Simulation summary

We ran the RPA on formation and cohesion (on r²SCAN's orbitals) on RbAg₃Au₂ in P6/mmm and found that its formation energy by the RPA is -0.07 eV per atom.